Calculated properties

Calculations on ZrNbMoN3 (space group P6322) with PBEsol+SOC yield a density of states within about 0.4 eV of the Fermi energy of 0.322 states/eV per atom.
With MS-B86bl, we obtain for MnP-type iridium monosilicide (space group Pnma) a density of states within about 0.4 eV of the Fermi energy of 0.396 states/eV per atom.
Calculations on orthorhombic V₂WTaS₈ (space group Pmm2) ((010) plane strained biaxially by +2.4%, remaining dimensions unchanged) with TM yield a density of states within about 0.4 eV of the Fermi energy of 0.412 states/eV per atom, a spin polarization ratio near the Fermi energy of -17.32 % and a maximum atom-resolved spin moment of 1.173 Bohr magnetons.
With WC, we obtain for hexagonal PdTiGe (space group P6̄2m) a density of states within about 0.4 eV of the Fermi energy of 0.652 states/eV per atom.
Calculations on trigonal PbSi₂Ge₃ (space group P3m1) with r²SCAN yield a density of states within about 0.4 eV of the Fermi energy of 0.179 states/eV per atom.
Calculations on monoclinic Cd₂TlPd₆Pt₃ (space group C2/m) with r2SCAN+rVV10+SOC yield a density of states within about 0.4 eV of the Fermi energy of 0.771 states/eV per atom.
With r2SCAN+D3(BJ), we obtain for monoclinic ordered TiTe₂.₅S₀.₅ (space group Pm) a density of states within about 0.4 eV of the Fermi energy of 0.277 states/eV per atom, a highest zone-center phonon frequency of the computed cell of 354.5 cm^-1 and a ΔH_mix relative to TiS₃ (P21/m) and TiTe₃ (P21/m) of 23.36 meV/atom.
With HSE12s, we obtain for NbMoSi4C6 (space group Pmm2) a density of states within about 0.4 eV of the Fermi energy of 0.204 states/eV per atom.
Calculations on TaNb5N6 (space group P-62m) with r²SCAN yield a density of states within about 0.4 eV of the Fermi energy of 0.190 states/eV per atom.
With SOGGA, we obtain for GaAl6Sb3As4 (space group C2/m) a density of states within about 0.4 eV of the Fermi energy of 0.353 states/eV per atom.
Calculations on tetragonal In₄AuCuSc₆ (space group I4/mmm) (biaxially strained by +3% in the (001) plane) with r²SCAN yield a density of states within about 0.4 eV of the Fermi energy of 0.698 states/eV per atom, an E_strained − E_unstrained of 6.582 meV/atom and a mean in-plane normal stress in the tension-positive convention of 1.754 GPa.
With HISS, we obtain for monoclinic InSc₂N (space group C2/m) a density of states within about 0.4 eV of the Fermi energy of 0.373 states/eV per atom.
With r²SCAN, we obtain for tetragonal ZnAl₃Ru₆Ta₂ (space group I4mm) a density of states within about 0.4 eV of the Fermi energy of 0.499 states/eV per atom and a highest zone-center phonon frequency of the computed cell of 367.7 cm^-1.
Calculations on monoclinic Pd₃Ni₃Na₄ (space group Cm) with SOGGA yield a density of states within about 0.4 eV of the Fermi energy of 1.089 states/eV per atom, a spin polarization ratio near the Fermi energy of -43.05 %, a maximum atom-resolved spin moment of 0.547 Bohr magnetons and a ΔH_mix relative to Na₂Pd₃ (Immm) and Na₂Ni₃ (Immm) of -7.923 meV/atom.
Calculations on monoclinic AlHf₂Ge₂ (space group C2/m) with HSE yield a density of states within about 0.4 eV of the Fermi energy of 0.327 states/eV per atom and a highest zone-center phonon frequency of the computed cell of 374.5 cm^-1.
Calculations on trigonal NbTa₂V₃C₆ (space group P3̄m1) with HSE12+SOC yield a density of states within about 0.4 eV of the Fermi energy of 0.292 states/eV per atom.
With rVV10, we obtain for trigonal Mo₃TiSe₂Te₆ (space group P3m1) (+1% uniaxial strain parallel to [11̄00]) a density of states within about 0.4 eV of the Fermi energy of 0.327 states/eV per atom, an E_strained − E_unstrained of 0.751 meV/atom and a uniaxial stress σ (positive in tension) of 0.957 GPa.
With HSEsol, we obtain for monoclinic In₄NSb₂As (space group Pm) a density of states within about 0.4 eV of the Fermi energy of 0.079 states/eV per atom and a ΔH_mix relative to In₄NSb₃ (Pmm2) and In₄NAs₃ (Pmm2) of 0.115 meV/atom.
Calculations on Ag4Sn (space group I4/m) with vdW-DF-cx yield a density of states within about 0.4 eV of the Fermi energy of 0.288 states/eV per atom.
With r2SCAN+D3(BJ)+SOC, we obtain for tetragonal In₂ZnSc₃ (space group P4/mmm) a density of states within about 0.4 eV of the Fermi energy of 0.599 states/eV per atom.
Calculations on orthorhombic Ni₆Lu₂YCa₃ (space group Cmmm) with r2SCAN+rVV10 yield a density of states within about 0.4 eV of the Fermi energy of 0.572 states/eV per atom.
Calculations on triclinic AgSrIBr₅ (space group P1) with SOGGA yield a density of states within about 0.4 eV of the Fermi energy of 0.318 states/eV per atom and a ΔH_mix relative to SrAgBr₆ (P1̄) and SrAgI₆ (P1̄) of 20.64 meV/atom.
Calculations on Ga2BiSbS8 (space group Cmmm) with optB86b-vdW yield a density of states within about 0.4 eV of the Fermi energy of 0.497 states/eV per atom.
With AM05, we obtain for trigonal Al₃Ga₅N₇Sb (space group P3m1) a density of states within about 0.4 eV of the Fermi energy of 0.076 states/eV per atom.
With GGA-PBEsol, we obtain for monoclinic NiSbAs (space group P2₁/c) (in the unit cell of IrSbAs) a density of states within about 0.4 eV of the Fermi energy of 0.528 states/eV per atom.
Calculations on monoclinic Ti₄TaHf (space group C2/m) with r2SCAN+SOC yield a density of states within about 0.4 eV of the Fermi energy of 1.092 states/eV per atom.
With HSE, we obtain for monoclinic CoTe₅ (space group P2/m) (remark: doubtful: it relaxed to a cell whose proportions differ from the given one's by over 8%) a density of states within about 0.4 eV of the Fermi energy of 0.326 states/eV per atom.
Calculations on monoclinic InCdTi₁₀ (space group C2/m) (-3% uniaxial strain parallel to [100]) with optPBE-vdW yield a density of states within about 0.4 eV of the Fermi energy of 1.401 states/eV per atom, an E_strained − E_unstrained of 2.871 meV/atom and a uniaxial stress σ (positive in tension) of -1.418 GPa.
Calculations on tetragonal BiVNb₂ (space group P4/mmm) with AM05 yield a density of states within about 0.4 eV of the Fermi energy of 0.784 states/eV per atom.
Calculations on tetragonal InHfSc₂C (space group P4/mmm) with HISS+SOC yield a density of states within about 0.4 eV of the Fermi energy of 0.322 states/eV per atom.
Calculations on Cu2MnSbS4 (space group I-42m) with rMS-RPBEl yield a density of states within about 0.4 eV of the Fermi energy of 0.318 states/eV per atom, a spin polarization ratio near the Fermi energy of 35.22 % and a maximum atom-resolved spin moment of 4.168 Bohr magnetons.
Calculations on monoclinic NbTi₃Si₈ (space group Cm) with vdW-DF yield a density of states within about 0.4 eV of the Fermi energy of 0.356 states/eV per atom.